With r2SCAN meta-GGA, we obtain for ScN (#225) (in tension along [111], other stresses relaxed) (remark: past the first instability in r2SCAN) a Sc-N bond length (most elongated bond of this type) under a tensile strain of 40% of 2.583 Å, a Sc-N bond length (most elongated bond of this type) under a tensile strain of 42.5% of 2.607 Å and a Sc-N bond length (most elongated bond of this type) under a tensile strain of 45% of 2.629 Å.